Simulation summary

bare Ru(0001) surface, HfCl4 adsorbed on a full inhibitor layer of butylsilane (bound by SiH3(nBu) → SiC4H10* + H2; 6.3 per nm²), 1.57 nm² cell / rev-vdW-DF2//r2SCAN+rVV10 (remark: not checked against measurements; the reference layer relaxed to a lower form) / molecular adsorption energy (negative if bound) -0.30 eV